Simulation summary

Pb2SeTe [Pm]
functional: MACE-MPA-0 (machine-learned potential)
energy of formation: -0.49 eV/atom

wurtzite CdTe [P63mc], started as Cmc21
functional: PET-OMat-S (machine-learned potential)
energy of formation: -0.46 eV/atom
measured: CdTe (F-43m): formation enthalpy -24.3 kcal/mol, or -0.5269 eV/atom (298 K)